First-principles data

Compound & Space group & Theory & Remark & Formation energy [eV/atom] \\
\hline
La2PdO2 & I4/mmm & DFT (r2SCAN) & - & -2.66 \\
Nb8B4Sn2SeS & Imm2, #44 & SevenNet-l3i5 (machine-learned potential) & - & -0.58 \\
YBiO4 & C2/c & MACE-MPA-0+D3(BJ) (machine-learned potential) & - & -2.27 \\
Al3InSe10 & P1 & r²SCAN+D3(BJ) & - & -0.62 \\
Ti2Hf3S5Se5 & Cm, #8 & hybrid DFT (HSE06) & doubtful: it includes the strain energy of another functional's geometry & -1.51 \\
Zn2La3 & I4/mmm, #139 & DFT (PBEsol) & - & -0.22 \\
PtMoHf2Si2 & Pmn21, #31 & hybrid DFT (HSE06) & doubtful: it includes the strain energy of another functional's geometry & -0.93 \\
SnPdS & P213, #198 & DFT (PBEsol) & - & -0.56 \\
HfTa4C4 & I4/m & SG4 & - & -0.74 \\
CdSr2O3 & P-3m1, #164 & SCAN+rVV10 & doubtful: it includes the strain energy of another functional's geometry & -2.48 \\
CoIr6Ru5 & Immm, #71 & DFT (r2SCAN) & - & -0.01 \\
GaAlS3 & R3c & PET-OMat-S (machine-learned potential) & - & -0.75 \\
YNiAl2 & Cmcm & DFT (r2SCAN) & - & -0.69 \\
SnInLa2Ca2Ge4 & P2/m, #10 & SevenNet-l3i5 (machine-learned potential) & - & -0.69 \\
Au2V & Cmcm, #63 & PET-OMat-S (machine-learned potential) & doubtful & -0.02 \\
Mg4Hg3CdS2Se6 & Cm, #8 & DFT (PBEsol) & - & -0.76 \\